Simulation summary

formula  symmetry  method  result
BaIn4Te7  No. 31  r2SCAN+rVV10 shifted to the HSE06 gap  refractive index at 589 nm (along a) 3.75; refractive index at 589 nm (along b) 3.47; refractive index at 589 nm (along c) 3.24
LaAl3(BO3)4  No. 155  r2SCAN shifted to the HSE06 gap  refractive index at 589 nm (across c) 1.75; refractive index at 589 nm (along c) 1.69
NaMgRhF6  No. 163  r2SCAN shifted to the HSE06 gap  refractive index at 589 nm (across c) 1.54; refractive index at 589 nm (along c) 1.50
BaIn2As2  No. 10  r2SCAN+rVV10 shifted to the HSE06 gap  refractive index at 589 nm (at 29° from a) 4.15; refractive index at 589 nm (along b) 4.25; refractive index at 589 nm (at 23° from c) 4.43